{"compound": "formation of Al(C₂H₅)* and CH₃CH(CH₃)O* from Al(CH₃CH(CH₃)O)(C₂H₅)* on the Al-terminated γ-TiAl(110) slab", "method": "RPBE//rev-vdW-DF2", "forward barrier Ea,fwd, referenced to the adsorbed reactant [eV]": 0.64}